[PBEsol] rhombohedral ordered Zr0.5Ti0.5N (R-3m), (10-10) slab, 5.4 Å slab (remark: doubtful: it includes the strain energy of another functional's geometry): surface energy = 2.99 J/m2
[LDA] monoclinic ordered Ta0.6Nb0.4C (C2/m), neutral tantalum antisite on the niobium site, 30 atoms per supercell: density of states within about 0.4 eV of the Fermi level = 0.328 states/eV per atom
[GFN1-xTB (tight binding)] ω-titanium, neutral lattice vacancy (14-fold site), 36-atom cell, chemical potentials of the pure elements: defect formation energy = 0.76 eV
[PBE] TiSSe, sheet: work function = 5.47 eV
[PBE+D3(BJ)] trigonal Se (selenium) (P3_121), neutral interstitial lithium, 27-atom cell, chemical potentials of the pure elements: defect formation energy = -0.57 eV
[PET-OMAD-S (machine-learned potential)] hexagonal ordered Ta0.5Nb0.5N (P-6m2): elastic constant C44 = 202.0 GPa
[PBEsol] trigonal MgCdSSe (P3m1): bulk modulus = 53 GPa
[PBEsol] Heusler Co2FeGe (Fm-3m), (110) surface, 8.0 Å film: work function = 4.82 eV